DFT results

Within LDA, a neutral Li interstitial in InGaS2 in P-6m2 (32-atom cell, from the pure elements) (remark: doubtful: it includes the strain energy of another functional's geometry) is found to have a defect formation energy of -0.88 eV.

Within RPBE, the v_Ge^{0} defect in ordered Ge0.5Sn0.25Si0.25O2 in Immm (relative to the pure elements, supercell of 36 atoms) (remark: doubtful: it includes the strain energy of another functional's geometry) is found to have a defect formation energy of 10.50 eV.